Calculated properties

GeSb2Te4 (GST-124) (R3m) was studied in r²SCAN+rVV10 and r²SCAN, where its directionally averaged high-frequency permittivity equals 39.53.